Simulation summary

According to LDA on r2SCAN+rVV10 geometries, an unsupported 2-cation-layer (010) slab cleaved from ferroelectric o-Hf0.5Zr0.5O2 (Pca21) (polar axis: c, ordering: alternate Hf and Zr planes, adsorbates: none) (remark: not checked against measurements; it may have no barrier to the lower form; only metastable) has a surface formation energy (mean of both faces) of 1.86 J/m².
At the r2SCAN+rVV10 level, a substrate-free HfO2 film 6 cation layers thick, cut parallel to the (100) plane of the non-polar Pbcn crystal (indexing cell 4.9 × 5.7 × 5.2 Å, biaxial strain: -1.5%, adsorbates: none) (remark: not checked against measurements; it may have no barrier to the lower form; only metastable) shows a surface formation energy (mean of both faces, relative to the equally strained crystal) of 2.48 J/m², an E_rel (ref. bulk m-phase, P21/c, at zero strain) of 873.0 meV per cation, an E − E_min (E_min: lowest energy found for this film) of 115 meV per cation and an absolute difference in E_vac between the top and bottom surfaces of 0.00 eV.
According to PBEsol on r2SCAN+rVV10 geometries, an unsupported 6-cation-layer (010) slab cleaved from ferroelectric o-ZrO2 (Pca21) (polarization axis c, -1.5% applied biaxial strain, adsorbate-free) (remark: not checked against measurements; it may have no barrier to the lower form; only metastable) has a surface formation energy (mean of both faces, relative to the equally strained crystal) of 1.78 J/m², an E_rel (ref. bulk m-phase, P21/c, at zero strain) of 546.8 meV per cation and an absolute difference in E_vac between the top and bottom surfaces of 0.00 eV.